Calculated properties

The point defect Pb_Bi in AgBiK2Sb2 (space group P-4m2, no. 115) (sublattice concentration 1/4) was studied in PBE (remark: doubtful), where its mean density of states in a window of roughly ±0.4 eV centred on EF equals 0.269 states/eV per atom.
spinel In2NiO4 was studied in PBEsol, where its mass density equals 6.640 g cm⁻³, its mean NN distance equals 2.044 Å, its unit-cell parameter a equals 8.900 Å and its mean Ni–neighbor distance (4 nearest neighbors) equals 1.985 Å.
Within revPBE+D3(BJ), InGaSeTe (space group R3m) (remark: doubtful: it includes the strain energy of another functional's geometry) is found to have a formation energy of -0.3 eV atom⁻¹.
Within PBEsol, a (010)-oriented surface of Ge3PdPt5 (space group Amm2, no. 38) (slab thickness = 17.6 Å) is found to have a mean NN distance of 2.489 Å, a film thickness t from the outermost nuclear positions of 15.78 Å and a shortest interatomic distance d_min of 2.372 Å.
A freestanding sheet of Al2GaIn3Se6 was studied in PBE+rVV10L (remark: doubtful), where its ionisation energy equals 5.9 eV.
Within PBEsol, a (010)-oriented surface of InSn (space group C2/m, no. 12) (slab thickness = 8.5 Å) is found to have a mean NN distance of 3.216 Å, a film thickness t from the outermost nuclear positions of 6.479 Å and a shortest interatomic distance d_min of 3.152 Å.
Within LDA, CuIrNiRu (space group Pmm2, no. 25) is found to have a mean density of states in a window of roughly ±0.2 eV centred on EF of 1.003 states/eV per atom and a mean Fermi velocity ⟨vF⟩ of 3.039 10⁵ m/s.
Within MACE-MPA-0 (machine-learned potential), the neutral point defect V_Si (4-fold site) in ordered Ge1.5Si1.5N4 (space group Imm2, no. 44) (pure-element reservoirs, 28-atom supercell) is found to have a defect formation enthalpy ΔHf of 8.0 eV.
Within LDA, a freestanding sheet of GeSb2Te4 (GST-124) (space group R3m, no. 160) (2-layer stack) (remark: doubtful) is found to have a vacuum work function of 4.5 eV.
Within LDA, AlGaNP (space group P3m1, no. 156) ((0001) biaxial strain ε∥ = -1%, ordered-cell indexing) is found to have a unit-cell parameter a of 3.420 Å and a cell length c of 11.40 Å.
Within PET-OMat-S (machine-learned potential), AsMg3Sb (space group Cmme, no. 67) is found to have a G_Hill of 22.98 GPa, a Young's modulus (Voigt–Reuss–Hill average) of 58.49 GPa, a frequency of the highest optical mode at Γ in the computed cell of 317.7 cm^-1, a ν_VRH of 0.272, a polycrystalline longitudinal elastic wave velocity vl of 4.673 km/s and a polycrystalline shear wave velocity of 2.614 km/s.
Hf2ZrS6 (space group C2/m) was studied in LDA (remark: doubtful: it includes the strain energy of another functional's geometry), where its formation energy equals -1.7 eV atom⁻¹.